Cd3ZnTe2S2 (Cmm2) was studied in DFT-PBEsol, where its formation enthalpy equals -0.48 eV per atom.